Simulation summary

Pd3In (Pmmn) was studied in PBEsol (remark: without LO-TO splitting), where its highest phonon wavenumber at q = 0 (without LO–TO splitting) equals 211 cm^-1.